Computed values

Q: What does r2SCAN give for Ca2Pd3CuSi4 [P-4m2]?
A: The Ca-site V_zz is 1.10 ×10²¹ V/m², the Ca quadrupolar asymmetry parameter η_Q is 0.18, the magnitude of the Ca quadrupole coupling constant is 1.08 MHz, the Ca NQR frequency ν_NQR (highest line) is 0.231 MHz, the Cu-site V_zz is 0.79 ×10²¹ V/m² and the Cu quadrupolar asymmetry parameter η_Q is 0.00.

Q: What does r2SCAN give for SnNb(PO4)2 [C2/m]?
A: The P-site V_zz is -3.29 ×10²¹ V/m² and the P quadrupolar asymmetry parameter η_Q is 0.54.

Q: What does r2SCAN give for Mg5In6Sn [Immm]?
A: The Sn-site V_zz is 6.86 ×10²¹ V/m² and the Sn quadrupolar asymmetry parameter η_Q is 0.36.

Q: What does r2SCAN+rVV10 give for Na2LiNp3Se6 [C2/m, no. 12]?
A: The Na-site V_zz is 0.03 ×10²¹ V/m², the Na quadrupolar asymmetry parameter η_Q is 0.39, the magnitude of the Na quadrupole coupling constant is 0.076 MHz, the Na NQR frequency ν_NQR (highest line) is 0.039 MHz and the Li-site V_zz is 0.00 ×10²¹ V/m².

Q: What does r2SCAN give for BaMg2GaSi [I4mm]?
A: The Ba-site V_zz is 7.14 ×10²¹ V/m², the Ba quadrupolar asymmetry parameter η_Q is 0.00, the magnitude of the Ba quadrupole coupling constant is 40.7 MHz, the Ba NQR frequency ν_NQR (highest line) is 20.4 MHz, the Mg-site V_zz is -0.69 ×10²¹ V/m² and the Mg quadrupolar asymmetry parameter η_Q is 0.55.

Task: estimate the r2SCAN result for AgNO3 phase II.
Answer: Ag-site V_zz 4.70 ×10²¹ V/m², Ag quadrupolar asymmetry parameter η_Q 0.72, N-site V_zz -0.89 ×10²¹ V/m², N quadrupolar asymmetry parameter η_Q 0.35, magnitude of the N quadrupole coupling constant 0.438 MHz and N NQR frequency ν_NQR (highest line) 0.367 MHz

Q: What does r2SCAN give for LaNb(PO4)2(SO4) [Cc, no. 9]?
A: The La-site V_zz is 20.1 ×10²¹ V/m², the La quadrupolar asymmetry parameter η_Q is 0.47, the magnitude of the La quadrupole coupling constant is 100 MHz, the La NQR frequency ν_NQR (highest line) is 21.0 MHz, the Nb-site V_zz is -8.48 ×10²¹ V/m² and the Nb quadrupolar asymmetry parameter η_Q is 0.44.

Q: What does r2SCAN give for Y2AuZn7 [P-4m2]?
A: The Y-site V_zz is 2.93 ×10²¹ V/m² and the Y quadrupolar asymmetry parameter η_Q is 0.09.

Q: What does r2SCAN+U give for Na6CoCl8 [R-3m, no. 166]?
A: The Co-site V_zz is 8.06 ×10²¹ V/m², the Co quadrupolar asymmetry parameter η_Q is 0.00, the magnitude of the Co quadrupole coupling constant is 81.9 MHz and the Co NQR frequency ν_NQR (highest line) is 17.5 MHz.

Q: What does r2SCAN+rVV10 give for C12H14N8S2 [C2/c, no. 15]?
A: The S-site V_zz is -23.7 ×10²¹ V/m², the S quadrupolar asymmetry parameter η_Q is 0.82, the magnitude of the S quadrupole coupling constant is 39.8 MHz and the S NQR frequency ν_NQR (highest line) is 22.0 MHz.

Task: estimate the r2SCAN result for ScRh4Sn2 [R-3m, no. 166].
Answer: Sc-site V_zz -0.01 ×10²¹ V/m², Sn-site V_zz 1.71 ×10²¹ V/m² and Sn quadrupolar asymmetry parameter η_Q 0.00

Q: What does r2SCAN+rVV10 give for CSO3ClF3 [P21/c, no. 14]?
A: The Cl-site V_zz is 38.5 ×10²¹ V/m², the Cl quadrupolar asymmetry parameter η_Q is 0.05, the magnitude of the Cl quadrupole coupling constant is 76.0 MHz and the Cl NQR frequency ν_NQR (highest line) is 38.0 MHz.

Q: What does r2SCAN give for FePdSb4 [P2/m]?
A: The Fe-site V_zz is -7.75 ×10²¹ V/m², the Fe quadrupolar asymmetry parameter η_Q is 0.79, the Pd-site V_zz is -3.92 ×10²¹ V/m², the Pd quadrupolar asymmetry parameter η_Q is 0.96, the magnitude of the Pd quadrupole coupling constant is 62.6 MHz and the Pd NQR frequency ν_NQR (highest line) is 16.7 MHz.

Task: estimate the r2SCAN result for CsCd2 [Imma, no. 74].
Answer: Cs-site V_zz -2.20 ×10²¹ V/m², Cs quadrupolar asymmetry parameter η_Q 0.25, magnitude of the Cs quadrupole coupling constant 0.183 MHz, Cs NQR frequency ν_NQR (highest line) 0.039 MHz, Cd-site V_zz 6.43 ×10²¹ V/m² and Cd quadrupolar asymmetry parameter η_Q 0.48

Q: What does r2SCAN+rVV10 give for SrIn2SnBi2 [Pmc21, no. 26]?
A: The Sr-site V_zz is 2.79 ×10²¹ V/m², the Sr quadrupolar asymmetry parameter η_Q is 0.13, the magnitude of the Sr quadrupole coupling constant is 20.6 MHz, the Sr NQR frequency ν_NQR (highest line) is 3.43 MHz, the Sn-site V_zz is 7.33 ×10²¹ V/m² and the Sn quadrupolar asymmetry parameter η_Q is 0.05.

Q: What does r2SCAN give for BaSnV2O8 [P-3, no. 147]?
A: The Ba-site V_zz is -9.29 ×10²¹ V/m², the Ba quadrupolar asymmetry parameter η_Q is 0.00, the magnitude of the Ba quadrupole coupling constant is 53.0 MHz, the Ba NQR frequency ν_NQR (highest line) is 26.5 MHz, the Sn-site V_zz is -4.43 ×10²¹ V/m² and the Sn quadrupolar asymmetry parameter η_Q is 0.00.